## TaBSe [R-3m]
r²SCAN+rVV10, quasi-harmonic to first order results
coefficient of linear thermal expansion parallel to c at 300 K from DFT with the r2SCAN functional: 7.5 ppm/K